Calculated properties

monoclinic Dy3NTe3 (P21/c) by r2SCAN+rVV10 -> first-neighbor distance r(Dy–N) 2.20 Å, first-neighbor distance r(Dy–Te) 3.00 Å
CaCoGe2O6 (C2/c) by r2SCAN+U -> elastic stiffness C44 53.8 GPa, elastic stiffness C55 38.5 GPa, elastic stiffness C66 56.2 GPa, elastic stiffness C15 18.2 GPa, elastic stiffness C25 9.0 GPa, elastic stiffness C35 12.2 GPa
tetragonal Sr2IrPt3Ga4 (P-4m2) by r²SCAN -> volume-normalised absorption cross-section of a small spherical particle in water over 400–700 nm 23 μm²/μm³, volume-normalised absorption cross-section of a small spherical particle in water over 700–1350 nm 5.0 μm²/μm³
orthorhombic Rb2CaCdP2 (Ibam) by r2SCAN+rVV10 shifted to the HSE06 gap -> static index of refraction (electronic only) 2.53, electronic contribution to the dielectric constant 6.42, optical constant n at 589 nm 3.01, birefringence Δn at long wavelengths 0.146, double refraction for 589 nm light 0.284, lowest photon energy with direct absorption coefficient α_dir ≥ 1 μm⁻¹ 2.10 eV